Computed values

compound & symmetry & functional & remark & energy of mixing from HgS and ZnS in the F-43m structure [meV/atom] \\
\hline
tetragonal HgZnS2 & #115 & revPBE+D3 & doubtful: it includes the strain energy of another functional's geometry & 15.80 \\